cubic copper (Fm-3m), Ge_Cu + O_i defect complex, 108-atom host supercell, defects separated by 1.87 Å, no host atom adjacent to both, 5 copper atoms next to the oxygen | RPBE on rescaled r2SCAN geometries (remark: not checked against measurements) | Eb (positive if bound): 0.014 eV